Computed values

ωB97X-D3(BJ) gives gaseous PMe2(OiPr)⁺ (doublet, cation of: isopropoxydimethylphosphine) a center–ligand internuclear distance R(P–C) of 1.785 Å, a distance between P and O of 1.558 Å, a C–P–C angle of 113 degrees, a minimum C-P-O angle of 107 degrees and a largest C–P–O bond angle of 113 degrees.